Calculated properties

Cs3HgMn2Cl9 [R-3m]
functional: r2SCAN+U+rVV10
average spin moment m_s per Mn site including the moments it induces: 5 μB

LaMn3Ga4O12 [Im-3]
functional: r2SCAN+U
average spin moment m_s per Mn site including the moments it induces: 4 μB

La2ScSi2 [Immm]
functional: DFT (r2SCAN)
remark: With all its spins parallel, the crystal lies 67 meV per spin above this order in r2SCAN, which is far more than in the model. So its spins don't follow the model, and none of these values can be relied on
average spin moment m_s per Sc site including the moments it induces: 1.12 μB

HfVO4 [C2/m]
functional: r2SCAN+U
average spin moment m_s per V site including the moments it induces: 1 μB

FrK2CrO4 [I-42m]
functional: r2SCAN+U
average spin moment m_s per Cr site including the moments it induces: 1 μB

Gd3ScO6 [R-3]
functional: DFT (r2SCAN)
average spin moment m_s per Gd site including the moments it induces: 7 μB

Ba3Fe2MoO9 [P-3m1]
functional: DFT (r2SCAN)
average spin moment m_s per Fe site including the moments it induces: 4.72 μB

Ba2RuO5 [P4/mmm]
functional: DFT (r2SCAN)
average spin moment m_s per Ru site including the moments it induces: 1.86 μB